Calculated properties

* amorphous phase of InGaZnO4 (270 K/ps quench), H atom (neighbours In at 1.92 Å (which has 3 O), In at 1.93 Å (4 O); nearest O at 2.59 and 2.63 Å) at an O vacancy holding one H (charge 0; as H on metal; the missing O was bonded to 2 In and 1 Zn; nearest metals In at 1.8 Å, In at 2.0 Å, In at 2.6 Å, Ga at 3.2 Å and Ga at 3.3 Å): LAK on r²SCAN geometries (remark: a learned potential made the glass; this form is never the stable one in HSE06) local s spin magnetization inside the PAW sphere 0.015 electrons